Simulation summary

Tl$_3$PaPo$_4$ (Cmmm, orthorhombic) | r²SCAN+rVV10 shifted to the HSE06 gap | refractive index at 589 nm (along a) 3.67 | refractive index at 589 nm (along b) 3.78 | refractive index at 589 nm (along c) 3.59
Mn$_3$Na$_2$I$_2$Cl$_6$ (R$\bar{3}$m, rhombohedral) | r²SCAN+U+rVV10 shifted to the HSE06 gap | refractive index at 589 nm (across c) 1.86 | refractive index at 589 nm (along c) 1.90
SnH$_6$C$_2$OSF$_2$ (P$\bar{1}$, triclinic) | r²SCAN+rVV10 shifted to the HSE06 gap | refractive index at 589 nm (at 16° from c) 1.66 | refractive index at 589 nm (at 36° from a) 1.73 | refractive index at 589 nm (at 31° from b) 1.77
MnTl$_2$GeTe$_4$ (I$\bar{4}$2m, tetragonal) | r²SCAN+rVV10 shifted to the HSE06 gap | refractive index at 589 nm (across c) 4.10 | refractive index at 589 nm (along c) 4.23
MoWTe$_3$Se (P$\bar{6}$m2, hexagonal) | r²SCAN shifted to the HSE06 gap + spin-orbit coupling | refractive index at 589 nm (across c) 4.61 | refractive index at 589 nm (along c) 3.80
OsFr$_3$O$_4$ (I4/mmm, tetragonal) | r²SCAN shifted to the HSE06 gap | refractive index at 589 nm (across c) 1.99 | refractive index at 589 nm (along c) 1.77
FeY$_6$Br$_{10}$ (P$\bar{1}$, triclinic) | r²SCAN+rVV10 shifted to the HSE06 gap | refractive index at 589 nm (at 16° from a) 2.55 | refractive index at 589 nm (at 16° from c) 2.59 | refractive index at 589 nm (at 46° from b) 2.66
MoSeS$_3$Cl (P$\bar{1}$, triclinic) | r²SCAN+rVV10 shifted to the HSE06 gap | refractive index at 589 nm (at 12° from c) 2.72 | refractive index at 589 nm (nearly perpendicular to the ac plane) 3.25 | refractive index at 589 nm (at 4° from a) 3.32